formula & space group & case & functional & remark & result \\
\hline
InGaTe & P3m1 & (11-20) surface, 4.2 Å film & LDA & doubtful: it includes the strain energy of another functional's geometry & E_surf 0.46 J/m^2 \\
AgAu & Imma & (001) surface, film 16.2 angstroms in thickness & r²SCAN & - & average nearest-neighbor distance ⟨d_NN⟩ 2.878 Å; slab thickness d between the centres of the outermost atoms 14.35 Å; shortest interatomic distance 2.842 Å \\
CuPdMg3 & Cmcm & neutral vacancy on the Mg sublattice (site 3 of 3), 30-atom simulation cell & PBEsol & - & DOS within ~0.4 eV of E_F 0.355 states/eV per atom \\
Cu4Au5Mg & P4/mmm & neutral vacancy on the Cu sublattice (next to 8 Au and 6 Cu), 40-atom supercell, referenced to the pure elements & r²SCAN & - & formation energy E_f 0.50 eV \\